First-principles data

compound, symmetry, theory, "sizes of spin moments (with spin-orbit coupling, Ni) [μB]", "sizes of spin moments (with spin-orbit coupling, Pt) [μB]", net spin moment (with spin-orbit coupling) [μB per formula unit]
Ni5Pt6, P1, r²SCAN, 0.97, 0.32, 6.31